DFT results

We ran GFN1-xTB (tight binding) on B2NP [P-6m2] (at 1.5 GPa) (remark: doubtful: it relaxed to a cell whose proportions differ from the given one's by over 8%) and found that its hole effective mass (harmonic mean over directions) is 0.206 m_e.

We ran r²SCAN+D4 on ZnMg2O3 [P-3m1] (+0.8% uniaxial strain along [0001]) and found that its hole effective mass (harmonic mean over directions) is 1.103 m_e, its total energy per atom referenced to zero strain is 0.603 meV atom⁻¹ and its tension-positive uniaxial stress is 2.586 GPa.

When GaSc4YN6 [Cm] (+1% biaxial strain in the (100) plane, other dimensions held) is calculated with DFT (r2SCAN), the hole effective mass (harmonic mean over directions) is 0.438 m_e, the total energy per atom referenced to zero strain is 3.150 meV atom⁻¹ and the mean in-plane stress (negative in compression) is 4.579 GPa.

When Mg4SrBaSb4 [P-3m1] (on the lattice of BaSrMg4Bi4) is calculated with GLLB-SC, the hole effective mass (harmonic mean over directions) is 0.285 m_e.

Experimentally, TiO2 (anatase, I41/amd) at ambient pressure has a hole mass of 0.8 m_e. When anatase titanium(IV) oxide (at 9 GPa) is calculated with DFT-PBEsol, the hole effective mass (harmonic mean over directions) is 1.374 m_e.

We ran rev-vdW-DF2 on Ge4SSe3 [Pm] (-1% biaxial strain in the (001) plane) and found that its hole effective mass (harmonic mean over directions) is 0.566 m_e, its total energy per atom referenced to zero strain is 1.565 meV atom⁻¹ and its mean in-plane stress (negative in compression) is -1.037 GPa.

When InGa2P3 [P3m1] is calculated with DFT-PBEsol, the hole effective mass (harmonic mean over directions) is 0.195 m_e.

When magnesium scandium selenide (MgSc2Se4) [Fd-3m] (on the lattice of MgSc2S4) is calculated with DFT-PBEsol, the hole effective mass (harmonic mean over directions) is 0.356 m_e.

When a 2D sheet of CdSeMoO6 (+1.5% biaxial strain in its plane) is calculated with WC, the hole effective mass (harmonic mean over directions) is 2.045 m_e, the total energy per atom referenced to zero strain is 2.681 meV atom⁻¹ and the mean normal membrane stress (tension positive) is 1.811 N/m.

When CdZnGa4O8 [F-43m] (-1.2% uniaxial strain along [110]) is calculated with DFT-PBE (remark: doubtful), the hole effective mass (harmonic mean over directions) is 1.937 m_e.

When Hf2CuLaO6 [P4/mmm] is calculated with DFT-PBE (remark: doubtful), the hole effective mass (harmonic mean over directions) is 3.434 m_e.

We ran DFT (r2SCAN) on SnSiO4 [C2/m] (remark: doubtful) and found that its hole effective mass (harmonic mean over directions) is 3.493 m_e.

When Zn4KPO3 [P-6m2] is calculated with DFT-PBE, the hole effective mass (harmonic mean over directions) is 0.269 m_e.

We ran r²SCAN+D3(BJ) on Hg3K2Si2S8 [C2] (on the lattice of K2Hg3Ge2S8) and found that its hole effective mass (harmonic mean over directions) is 0.828 m_e.

When Al3PAs2 [Cm] is calculated with DFT-PBE, the hole effective mass (harmonic mean over directions) is 0.274 m_e.

When BiTl3Cl6 [Fm-3m] is calculated with DFT-PBEsol, the hole effective mass (harmonic mean over directions) is 0.154 m_e.

When AlGa2As3 [Imm2] is calculated with AM05, the hole effective mass (harmonic mean over directions) is 0.132 m_e.

When YLa3O6 [Pm] (-1% biaxial strain in the (001) plane) is calculated with DFT (r2SCAN) (remark: doubtful), the hole effective mass (harmonic mean over directions) is 1.631 m_e.

We ran DFT-PBE on Ti2PbSrO6 [Amm2] (-2% biaxial strain in the (001) plane) and found that its hole effective mass (harmonic mean over directions) is 0.950 m_e.

When AlGaInP3 [Imm2] (+3% biaxial strain in the (001) plane, other dimensions held) is calculated with DFT-PBE, the hole effective mass (harmonic mean over directions) is 0.202 m_e, the total energy per atom referenced to zero strain is 19.03 meV atom⁻¹ and the mean in-plane stress (negative in compression) is 4.288 GPa.

We ran DFT-PBEsol on Sc2InAl2N5 [Immm] (-3% uniaxial strain along [100]) and found that its hole effective mass (harmonic mean over directions) is 0.508 m_e, its total energy per atom referenced to zero strain is 13.06 meV atom⁻¹ and its tension-positive uniaxial stress is -13.43 GPa.

When NbGaPb2O6 [P4/mmm] (+1% biaxial strain in the (100) plane, other dimensions held) is calculated with DFT-PBEsol, the hole effective mass (harmonic mean over directions) is 0.473 m_e, the total energy per atom referenced to zero strain is 2.758 meV atom⁻¹ and the mean in-plane stress (negative in compression) is 3.890 GPa.

We ran DFT (r2SCAN) on Mo2Se3Te [P3m1] (-0.75% biaxial strain in the (0001) plane) and found that its hole effective mass (harmonic mean over directions) is 1.176 m_e.

When 1T-HfS2 [P-3m1] is calculated with DFT-PBE, the hole effective mass (harmonic mean over directions) is 0.629 m_e.